Simulation summary

Compound, Symmetry, Functional, Result
hexagonal Y2Fe17, -, r2SCAN, Y 4d PDOS per atom integrated over occupied states 2.4; Y 4d-band center vs. E_F (occupied states) -2.14 eV; Fe 3d PDOS per atom integrated over occupied states 6.8; Fe 3d-band center vs. E_F (occupied states) -2.39 eV
Y3RhPt2Zn2Sn, Amm2, r2SCAN, imaginary dielectric function ε_2 (interband only) at 0.5 eV 101; imaginary dielectric function ε_2 (interband only) at 0.75 eV 54; imaginary dielectric function ε_2 (interband only) at 1 eV 32; imaginary dielectric function ε_2 (interband only) at 1.25 eV 24; imaginary dielectric function ε_2 (interband only) at 1.5 eV 15; imaginary dielectric function ε_2 (interband only) at 2 eV 12
Li5Cu4P6, Immm, r2SCAN, interband ε_2 averaged over 800–2500 nm 7.7
Pd8Sb2S, C2/m, r2SCAN, ρ × λ (worst axis) 35.7 ×10⁻¹⁶ Ω m²